Computed values

DFT (PBEsol) run on Pb3CdSnTe5 (space group Cm) finished: lattice parameter a = 7.758 Å, b = 4.475 Å, length of lattice vector c = 18.39 Å
HSE06+D3 run on WMoSe2Te2 (space group Cm), sheet, 2 layers finished: mean NN distance = 2.573 Å, thickness between the outermost atoms = 10.60 Å, average spacing between adjacent layers = 6.960 Å
HSE06 hybrid DFT run on MgPb5S2Se4 (space group P-1), neutral lead monovacancy (V_Pb) (next to 6 Se), 36-atom host supercell finished: calculated largest gap near E_F = 1.005 eV, calculated gap between the highest occupied and lowest unoccupied levels = 0.000 eV
r2SCAN+SOC run on MgPt3 (space group Pm-3m), (111) face, thickness t = 11.3 Å finished: density of electronic states g(E) within roughly 0.2 eV on either side of the Fermi level = 0.841 states/eV per atom
DFT (PBEsol) run on BaSrBiAt (space group R3m), neutral strontium monovacancy (V_Sr), 28-atom host supercell finished: net magnetic moment of the simulation cell (spin only) = 2 μB, maximum atom-resolved spin moment = 0.309 μB
DFT (PBEsol) run on NiHgF6 (space group R-3), neutral interstitial lithium atom (Li_i), 32-atom host supercell finished: calculated largest gap near E_F = 0.929 eV, calculated gap between the highest occupied and lowest unoccupied levels = 0.000 eV
r2SCAN meta-GGA run on NbCuAl2 (space group P4/mmm) finished: lattice parameter a = 3.962 Å, length of lattice vector c = 3.762 Å
HSE06 hybrid DFT run on ThSi2-type yttrium disilicide, lanthanum at the yttrium position (La_Y), 1-in-10 replacement finished: energy of substitution = -0.28 eV